DFT results

La₂Rh₃Ir₂B₄ (Fmmm); r2SCAN; volume 14.4 Å3/atom
BaNi₃V₂O₈(OH)₂ (R3̄m); HSE06; calculated minimum direct energy gap 3.57 eV
TlCdBr₃ (Cmcm); a fit to the RPA's screening (on r2SCAN's bands); screening parameter 1.20 Å⁻¹
LaEuO₃ (P3m1); the free ion's multiplets; effective paramagnetic moment μ_eff of the isolated f-electron ion at room temperature 3.1 μ_B